1. (112̄0)-oriented GePt₂Sr surface (P6₃/mmc), 10.8 Å film: PBEsol (remark: doubtful) N(E) within ~0.2 eV of EF 0.402 states/eV per atom
2. (010)-oriented Sc₇Y₃ surface (C2/m), 7.0 Å film: PBEsol N(E) within ~0.2 eV of EF 2.418 states/eV per atom
3. BaSr, (001) film, about 10 Å thick, with La for the outermost Ba: PBEsol N(E) within ~0.2 eV of EF 1.844 states/eV per atom
4. Al₅FeMn₄ (P4/mmm): HSE06 N(E) within ~0.2 eV of EF 0.396 states/eV per atom, spin polarization ratio near the Fermi energy -33.61 %, largest local magnetic moment (spin contribution) 3.529 Bohr magnetons
5. LaZrCu (Cmcm), (001) surface, 9.9 Å film: vdW-DF N(E) within ~0.2 eV of EF 1.165 states/eV per atom
6. (101̄0)-oriented AlPd₄ZnZr₂ surface (P3̄m1), 3.7 Å film: LDA N(E) within ~0.2 eV of EF 0.807 states/eV per atom
7. TiNi2Al5 (I4/mmm): SG4 N(E) within ~0.2 eV of EF 0.315 states/eV per atom
8. Pt₄RuW₅ (P4/mmm): vdW-DF3-opt1 N(E) within ~0.2 eV of EF 0.627 states/eV per atom